DFT results

a-HfO2 with an OH site density of 6.7 sites/nm², (cyclopentadienyl)tris(dimethylamido)hafnium adsorbed on a full inhibitor layer of trimethoxy(propyl)silane (bound by Si(nPr)(OMe)3 + H* → SiC5H13O2* + CH4O; 2.5 per nm²), less one molecule per cell,, simulation cell cross-section 1.19 nm² by r2SCAN+rVV10 (remark: one patch of a glass that a learned potential made) => nearest-neighbor distance from the molecule's C to inhibitor H 2.66 angstrom, h(Hf) of the precursor above the uppermost heavy atom of the unperturbed layer 0.8 angstrom, total Bader charge of the adsorbed molecule 0.02 e
indium monophosphide (InP) (space group F-43m, cubic), uniaxial strain ⊥ (111), zero transverse strain by r²SCAN => ρv² of the slowest elastic wave at 15% elongation 9.0 GPa
Si30C10O55H30 model of organosilicate glass (SiCOH) with a methyl-to-silicon ratio of 1:3, reaction Si-CH3 + NH3 → Si-NH2 + CH4 of one molecule with one Si-CH3 bond, one representative site, d(Si–C) = 1.83 Å, attacked Si bound to 3 O + 1 C, leaving C to 3 H + 1 Si, ∠Si–C–X = 108°, 112°, 113° by r2SCAN on r2SCAN+rVV10 geometries (remark: barely checked against measurements; the glass is a bond-switching model; probably about 0.2 eV too low, to judge by coupled cluster on molecules) => relative TS energy ΔETS (w.r.t. the gas-phase reactant and guest-free glass) 2.24 eV, reaction barrier measured from the molecule's most stable state beside the bond 2.32 eV
TaC (space group Fm-3m), dissolved Ge, rich limits set by the pure elements or spontaneous vacancies, ignoring other compounds by RPBE on r2SCAN geometries (remark: not checked against measurements) => equilibrium activation energy for diffusion by the interstitial mechanism, relative to its most stable site (Ta-rich limit) 8.73 eV, equilibrium activation energy for diffusion by the interstitial mechanism, relative to its most stable site (C-rich limit) 9.14 eV
indium gallium zinc oxide (InGaZnO4) (space group P2/m, monoclinic), defect pair of an Al dopant on a Ga site and a Ga vacancy (AlGa–VGa), Ga/Zn order: rows, defect charge: -2, electron spin S: 1/2, approx. point group: Cs by DD-PBE0 on HSE06 geometries => summed spin population Σρ(Al) -0.01 electrons, summed spin population Σρ(Ga) 0.00 electrons, summed spin population Σρ(In) 0.00 electrons, summed spin population Σρ(O) 1.01 electrons, summed spin population Σρ(Zn) 0.00 electrons
reaction AlCpI2* → AlCpI* + I* on Al-terminated Al3Ta(110) by optB88-vdW//rev-vdW-DF2 (remark: this method puts whole depositions too far uphill) => energy change of the surface reaction, each species adsorbed on its own 0.28 eV
bond-breaking step that turns adsorbed CH2CHCCH into adsorbed CH2CHCC plus hydrogen adatom on Al/Ir-terminated IrAl(110) by harmonic transition-state theory on r2SCAN+rVV10//rev-vdW-DF2 (remark: the same calculation in rev-vdW-DF2 missed its lab check on barriers) => log10 k_fwd (s⁻¹) at 200 °C -2.3, log10 k_fwd (s⁻¹) at 300 °C 0.7, log10 k_fwd (s⁻¹) at 400 °C 2.8, log10 of the site-normalized backward rate constant in s⁻¹ at unit coverages, 300 °C 3.5, log10 of the reactive sticking coefficient at 300 °C 0.0
boron nitride (BN) (space group F-43m, cubic), defect pair of interstitial H and interstitial H (H_i–H_i), lowest-energy configuration for each charge state by HSE (remark: the pair may not be bound; not checked against measurements) => CTL (+2/0) referenced to the valence band edge, cell volume changed hydrostatically by -1.5% 1.935 eV, CTL (+2/0) referenced to the valence band edge, cell volume changed hydrostatically by +1.5% 1.959 eV, defect level (+2/0) above Ev with -2% biaxial strain in the (001) plane, in the energetically preferred orientation 1.834 eV, defect level (+2/0) above Ev with +2% biaxial strain in the (001) plane, in the energetically preferred orientation 1.811 eV, CTL (+2/0) from the valence band edge at -1% strain, [110] uniaxial loading, most favourable orientation 1.902 eV, CTL (+2/0) from the valence band edge at +1% strain, [110] uniaxial loading, most favourable orientation 1.911 eV